First-principles data

Task: estimate the r²SCAN result for the 24 In atoms in amorphous indium gallium zinc oxide with an atomic ratio of In:Ga:Zn = 2:3:1 (defect-free, quenched sample 8) (remark: not checked against measurements; a learned potential made the glass).
Answer: one-sigma scatter of initial-state 1s BE shifts among In atoms 0.31 eV, lowest In 1s binding energy relative to the mean over In atoms (initial state) -0.86 eV and maximum initial-state In 1s binding-energy shift relative to the mean over these atoms 0.66 eV

Task: estimate the r²SCAN result for the 54 In atoms in amorphous indium gallium oxide with an atomic In:Ga ratio of 3:1 (defect-free, quenched sample 5) (remark: not checked against measurements; a learned potential made the glass).
Answer: one-sigma scatter of initial-state 1s BE shifts among In atoms 0.26 eV, lowest In 1s binding energy relative to the mean over In atoms (initial state) -0.70 eV and maximum initial-state In 1s binding-energy shift relative to the mean over these atoms 0.55 eV